Within r²SCAN+rVV10, interstitial H in PbInTe2 in R-3m is found to have a binding energy E_b of one inserted H atom of -0.91 eV, a ΔV_rel(H_i) of 10.4 Å^3 and a M_tot(host cell + one H atom) − M_tot(host cell) of 0.00 μB.
The H interstitial in TaHfB4 in R3m was studied in r²SCAN, where its binding energy E_b of one inserted H atom equals -0.60 eV, its ΔV_rel(H_i) equals 1.1 Å^3 and its M_tot(host cell + one H atom) − M_tot(host cell) equals 0.00 μB.
The H interstitial in Ir5Si3 in R-3m was studied in r²SCAN, where its binding energy E_b of one inserted H atom equals -0.41 eV, its ΔV_rel(H_i) equals 1.9 Å^3 and its M_tot(host cell + one H atom) − M_tot(host cell) equals 0.00 μB.
The H interstitial in TaGeAs in C2/m was studied in r²SCAN, where its binding energy E_b of one inserted H atom equals -0.20 eV, its ΔV_rel(H_i) equals 1.6 Å^3 and its M_tot(host cell + one H atom) − M_tot(host cell) equals 0.00 μB.
Within r²SCAN, the H interstitial in Ga2Co3Y in Cmmm is found to have a binding energy E_b of one inserted H atom of -0.12 eV, a ΔV_rel(H_i) of 1.1 Å^3, a M_tot(host cell + one H atom) − M_tot(host cell) of 1.11 μB and a net moment loss −ΔM on addition of one H atom of -1.11 μB.
Interstitial H in MgGaAlO4 in Imma was studied in r²SCAN, where its binding energy E_b of one inserted H atom equals -3.06 eV, its ΔV_rel(H_i) equals 2.9 Å^3 and its M_tot(host cell + one H atom) − M_tot(host cell) equals 1 μB.
Within r²SCAN, the H interstitial in V3Hf2N5 in C2/m is found to have a binding energy E_b of one inserted H atom of -1.77 eV, a ΔV_rel(H_i) of 4.3 Å^3 and a M_tot(host cell + one H atom) − M_tot(host cell) of 0.99 μB.
Within r²SCAN, interstitial H in W3Mo3Ge2Si10 in P4mm is found to have a binding energy E_b of one inserted H atom of -0.80 eV, a ΔV_rel(H_i) of 2.8 Å^3 and a M_tot(host cell + one H atom) − M_tot(host cell) of 0.00 μB.
Within r²SCAN, the H interstitial in AlRuReSi2 in Cmcm (remark: may include the filling of a band) is found to have a binding energy E_b of one inserted H atom of -1.40 eV.
Interstitial H in ScCo4Si2 in P42/mnm was studied in r²SCAN, where its binding energy E_b of one inserted H atom equals -0.09 eV, its ΔV_rel(H_i) equals 0.9 Å^3, its M_tot(host cell + one H atom) − M_tot(host cell) equals -1.02 μB and its net moment loss −ΔM on addition of one H atom equals 1.02 μB.
Within LDA, the H interstitial in Be3Mo4B5 in P63/mmc is found to have a binding energy E_b of one inserted H atom of -1.39 eV, a ΔV_rel(H_i) of 2.7 Å^3 and a M_tot(host cell + one H atom) − M_tot(host cell) of 0.00 μB.
Within r²SCAN+rVV10, the H interstitial in B2AsP in Pca21 (remark: may include the filling of a band) is found to have a binding energy E_b of one inserted H atom of -2.38 eV.
Within r²SCAN, interstitial H in LiAl3SiB2O10 in Pc is found to have a binding energy E_b of one inserted H atom of -3.75 eV, a ΔV_rel(H_i) of 3.9 Å^3 and a M_tot(host cell + one H atom) − M_tot(host cell) of 1 μB.
Interstitial H in delta′-Ti2N in I41/amd was studied in r²SCAN, where its binding energy E_b of one inserted H atom equals 0.57 eV, its ΔV_rel(H_i) equals 0.0 Å^3 and its M_tot(host cell + one H atom) − M_tot(host cell) equals 0.00 μB.
Interstitial H in Au3GaAl8 in I4/mmm was studied in r²SCAN, where its binding energy E_b of one inserted H atom equals -1.09 eV, its ΔV_rel(H_i) equals 6.9 Å^3 and its M_tot(host cell + one H atom) − M_tot(host cell) equals 0.00 μB.
The H interstitial in CdPt4Pd6Fe in P4/mmm was studied in r²SCAN, where its binding energy E_b of one inserted H atom equals 0.14 eV, its ΔV_rel(H_i) equals 3.6 Å^3, its M_tot(host cell + one H atom) − M_tot(host cell) equals -1.03 μB and its net moment loss −ΔM on addition of one H atom equals 1.03 μB.